{"compound": "Ga5BAs6", "space_group": "Pmm2", "system": "neutral Ga-site vacancy (site 1 of 3), 24-atom cell, from the pure elements", "method": "PBEsol", "remark": "doubtful", "defect formation energy [eV]": 2.78}
{"compound": "YCuAs2", "space_group": "P4/nmm", "system": "neutral As interstitial, 32-atom cell", "method": "r2SCAN", "electronic DOS in a window of about ±0.4 eV centered on the Fermi energy [states/eV per atom]": 0.286}
{"compound": "rutile TiO2", "space_group": "P42/mnm", "system": "(100) surface, 4.6 Å film", "measured": "bulk TiO2 (rutile, P42/mnm): smallest direct gap = 3.2 eV", "method": "optB86b-vdW", "computed E_g (direct) [eV]": 3.151}
{"compound": "TaW2Mo2N5", "space_group": "P3m1", "method": "LDA", "electronic DOS in a window of about ±0.4 eV centered on the Fermi energy [states/eV per atom]": 0.474}
{"compound": "NbWO4", "space_group": "Cmmm", "system": "(100) facet, 14.0 Å film", "method": "PBEsol", "electronic DOS in a window of about ±0.2 eV centered on the Fermi energy [states/eV per atom]": 0.514}
{"compound": "PtTe2", "system": "P substituting for Te in a sheet, 4.17% P", "method": "PW91", "total magnetic moment per cell [Bohr magnetons]": 0.996, "largest local spin magnetic moment μ_spin [Bohr magnetons]": 0.157}
{"compound": "LiCo3Fe3Si3Ge", "space_group": "R3m", "method": "PET-OMat-S (machine-learned potential)", "Debye temperature from elastic wave velocities [K]": 507.6}
{"compound": "In2O3", "system": "(0001) film, about 10 Å thick, with Sc for the outermost In", "method": "PBE", "VBM depth below vacuum [eV]": 6.45}
{"compound": "Zn5Se3Te2", "space_group": "Imm2", "method": "PBEsol", "remark": "doubtful", "ε(0)": 11.1}
{"compound": "GeSiO4", "space_group": "Cmmm", "system": "(010) facet, 6.1 Å film", "method": "PBE+D3(BJ)", "remark": "doubtful: it includes the strain energy of another functional's geometry", "surface formation energy [J/m2]": 1.08}
{"compound": "TiSnS4", "space_group": "P2/m", "system": "free-standing 2D crystal, 1 layer", "method": "RPBE", "remark": "doubtful: the gap is so narrow that the bands may be crossed or inverted", "computed E_g (direct) [eV]": 0.731}
{"compound": "Ga3AlAs4", "space_group": "R3m", "system": "neutral Al-site vacancy, 32-atom cell, from the pure elements", "method": "PBE", "remark": "doubtful: it includes the strain energy of another functional's geometry", "defect formation energy [eV]": 3.37}
{"compound": "wurtzite GaN", "space_group": "P63mc", "system": "(10-10) surface, 8.3 Å film", "measured": "GaN (P63mc): ionisation energy = 7.5 eV (p-type; sum of electron affinity and band gap)", "method": "PBEsol+D3(BJ)", "VBM depth below vacuum [eV]": 5.76}
{"compound": "InAlP2", "space_group": "Pmn21", "system": "(100) surface, 8.0 Å film", "method": "r2SCAN", "electron affinity [eV]": 3.64}
{"compound": "PtNiGeSi", "space_group": "Pmc21", "system": "(010) facet, 17.7 Å film", "method": "PBE", "remark": "doubtful: it includes the strain energy of another functional's geometry", "surface formation energy [J/m2]": 1.69}
{"compound": "TiW2", "space_group": "Fmmm", "system": "(100) surface, 7.9 Å film", "method": "PBEsol", "work function [eV]": 4.04}
{"compound": "YHg", "space_group": "Pm-3m", "system": "(110) facet, 15.6 Å film", "method": "PBEsol", "surface formation energy [J/m2]": 1.03}
{"compound": "HfTaSi2", "space_group": "P4/mmm", "system": "neutral Hf-on-Ta antisite defect, 32-atom cell, from the pure elements", "method": "optB88-vdW", "remark": "doubtful: it includes the strain energy of another functional's geometry", "defect formation energy [eV]": -1.31}
{"compound": "InGaSeS", "space_group": "P3m1", "method": "PBE+D3(BJ)", "crystallographic density D_x [g cm⁻³]": 4.847, "⟨d_NN⟩ [Å]": 2.509, "lattice parameter along the a axis [Å]": 3.810, "c-axis length [Å]": 16.11, "average bond length from In to its 4 closest atoms [Å]": 2.577, "average bond length from Ga to its 4 closest atoms [Å]": 2.495}
{"compound": "rock-salt LiCl", "space_group": "Fm-3m", "system": "(110) surface, 10.7 Å film", "method": "PBEsol", "electron affinity [eV]": 1.52}
{"compound": "NbAs", "space_group": "I41md", "system": "(100) surface, 3.4 Å film", "method": "rev-vdW-DF2", "work function [eV]": 5.01}
{"compound": "Bi2Sb2S3Te3", "system": "sheet", "method": "HSE06@PBE", "computed widest gap in the density of states around E_F [eV]": 1.407, "computed E_LUMO − E_HOMO [eV]": 1.407}
{"compound": "Ta2PdS6", "space_group": "C2/m", "system": "free-standing 2D crystal, 1 layer", "method": "rev-vdW-DF2", "work function [eV]": 5.63}
{"compound": "NiAs-type PtBi", "system": "(11-20) facet, 8.7 Å film", "method": "r2SCAN", "electronic DOS in a window of about ±0.2 eV centered on the Fermi energy [states/eV per atom]": 0.475}
{"compound": "Mo4SSe7", "space_group": "Cm", "method": "HSE03", "computed widest gap in the density of states around E_F [eV]": 1.058, "computed E_LUMO − E_HOMO [eV]": 1.058}
{"compound": "Sn3SiGe4", "space_group": "P3m1", "system": "Sb incorporated on the Si sublattice, 1 in 4", "method": "PET-OMat-S (machine-learned potential)", "substitution energy [eV]": -0.14}
{"compound": "TiCrO4", "space_group": "Pmn21", "system": "(100) facet, 4.4 Å film", "method": "WC", "largest local spin magnetic moment μ_spin [Bohr magnetons]": 2.416}
{"compound": "LaCuOS", "space_group": "P-6m2", "system": "(11-20) facet, 8.0 Å film", "method": "PBE", "VBM depth below vacuum [eV]": 3.40}
{"compound": "GeBiSbTe4", "system": "neutral Te-site vacancy (next to 3 Bi) in a sheet, 28-atom cell", "method": "optB88-vdW", "computed widest gap in the density of states around E_F [eV]": 0.446, "computed E_LUMO − E_HOMO [eV]": 0.446}
{"compound": "ScInN2", "space_group": "P4/mmm", "system": "(110) facet, 4.5 Å film", "method": "PBEsol", "electron affinity [eV]": 3.80}
{"compound": "HfZrS2TeSe", "space_group": "C2", "method": "PBEsol", "directional harmonic mean hole mass ⟨1/m_h*⟩⁻¹ [m_0]": 1.327}
{"compound": "Mg2SnZn3S3Se3", "space_group": "P31m", "system": "(10-10) facet, 6.0 Å film", "method": "r2SCAN", "computed bandgap energy [eV]": 1.58}